CoPt$_{8}$(110) surface in I4/mmm, 17.5 Å thick layer
functional: DFT-HSE06
remark: doubtful: it includes the strain energy of another functional's geometry
surface formation energy: 2.0 J m-2

Na$_{2}$O$_{3}$Ti(001) surface in C2/c, 7.5 Å thick layer
functional: DFT-r2SCAN
surface formation energy: 1.1 J m-2

Ag$_{2}$HgS$_{3}$SnTe(010) surface in Cm, 12.3 Å thick layer
functional: BEEF-vdW
remark: doubtful: it includes the strain energy of another functional's geometry
surface formation energy: 0.2 J m-2

Mo$_{3}$Ta$_{2}$(001) surface in P4/mmm, 8.0 Å thick layer
functional: DFT-HSE06
remark: doubtful: it includes the strain energy of another functional's geometry
surface formation energy: 4.2 J m-2

MoSn5 in I4/mcm, (100) surface, 10.7 Å film
functional: HSEsol
remark: doubtful: it includes the strain energy of another functional's geometry
surface formation energy: 1.0 J m-2

AmClO(100) surface in P4/nmm, 3.9 Å thick layer
functional: HSEsol
remark: doubtful: it includes the strain energy of another functional's geometry
surface formation energy: 0.5 J m-2

La$_{2}$LiO$_{6}$Ta(11-20) surface in R-3, 8.5 Å thick layer
functional: MACE-MPA-0 (machine-learned potential)
remark: doubtful: the cells may differ in a second way, such as a distortion that only some of them made, so their differences needn't come from the stated change
surface formation energy: 0.8 J m-2

Tl2MnSiSe4 in I-42m, (100) surface, 11.9 Å film
functional: DFT-HSE06
remark: not the ground state
surface formation energy: 0.1 J m-2

Cd4Se3Te in R3m, (11-20) surface, 10.9 Å film
functional: bond-order (force field)
surface formation energy: 0.7 J m-2

Ca5Pb3 in P63/mcm, (10-11) surface, 5.2 Å film
functional: HSE12s
remark: doubtful: it includes the strain energy of another functional's geometry
surface formation energy: 0.6 J m-2

MgCeCu2(10-10) surface in P63/mmc, 3.9-Å-thick slab
functional: DFT-r2SCAN
remark: doubtful: it includes the strain energy of another functional's geometry
surface formation energy: 1.5 J m-2

ordered CdSe$_{0.8}$Te$_{0.2}$(100) surface in I-4, 19.5 Å thick layer
functional: DFT-r2SCAN
surface formation energy: 0.6 J m-2